Crystal & Theory & Remark & Result \\
\hline
glassy IZO (Zn:In = 68:32) & r2SCAN+rVV10 & a learned potential made the glass & harmonic heat capacity (100 K) 0.207 J/(g K); harmonic heat capacity (150 K) 0.294 J/(g K); harmonic heat capacity (200 K) 0.358 J/(g K); harmonic heat capacity (250 K) 0.404 J/(g K); harmonic heat capacity (300 K) 0.436 J/(g K); harmonic heat capacity (400 K) 0.475 J/(g K) \\
Al0.8Ca0.2O0.69N0.48 glass & r2SCAN+rVV10 & a learned potential made the glass & harmonic heat capacity (500 K) 0.963 J/(g K); harmonic heat capacity (600 K) 1.01 J/(g K) \\
glassy gallium-germanium-selenium (26 at.% Ga, 40 at.% Ge and 34 at.% Se) & r2SCAN+rVV10 & a learned potential made the glass & harmonic heat capacity (500 K) 0.330 J/(g K); harmonic heat capacity (600 K) 0.332 J/(g K) \\
glassy arsenic-antimony-sulfur (8 at.% As, 60 at.% Sb and 32 at.% S) & r2SCAN+rVV10 & a learned potential made the glass & harmonic heat capacity (500 K) 0.274 J/(g K); harmonic heat capacity (600 K) 0.276 J/(g K) \\
glassy antimony-tellurium (15 at.% Sb and 85 at.% Te) & r2SCAN+rVV10 & a learned potential made the glass & harmonic heat capacity (500 K) 0.195 J/(g K); harmonic heat capacity (600 K) 0.196 J/(g K) \\
glassy Hf12.8Ta7.4Te11.9O67.9 & r2SCAN+rVV10 & a learned potential made the glass & harmonic heat capacity (500 K) 0.357 J/(g K); harmonic heat capacity (600 K) 0.369 J/(g K) \\
non-crystalline nickel-titanium-hafnium (54 at.% Ni, 27 at.% Ti and 19 at.% Hf) & r²SCAN & a learned potential made the glass & harmonic heat capacity (500 K) 0.310 J/(g K); harmonic heat capacity (600 K) 0.312 J/(g K) \\
glassy silicon-tellurium (49 at.% Si and 51 at.% Te) & r2SCAN+rVV10 & a learned potential made the glass & harmonic heat capacity (100 K) 0.182 J/(g K); harmonic heat capacity (150 K) 0.225 J/(g K); harmonic heat capacity (200 K) 0.254 J/(g K); harmonic heat capacity (250 K) 0.272 J/(g K); harmonic heat capacity (300 K) 0.283 J/(g K); harmonic heat capacity (400 K) 0.296 J/(g K) \\